Simulation summary

InP1−xSbx (x = 0.0625)/CdS1−xTex (x = 0.125) grown on InP0.9375Sb0.0625(110) was studied in HSE06 with spin–orbit coupling (remark: this method failed a lab check: barrier for electrons), where its conduction-band offset (CdS0.875Te0.125 minus InP0.9375Sb0.0625) equals -0.102 eV.